DFT results

When AlMg2Sc [P4/mmm, no. 123] is calculated with DFT (r2SCAN), the lowest zone-center optical phonon frequency (negative if imaginary) is 194.6 1/cm.

We ran SevenNet-l3i5 (machine-learned potential) on Mn3SiTa2 [R-3m, no. 166] and found that its lowest zone-center optical phonon frequency (negative if imaginary) is 107.4 1/cm.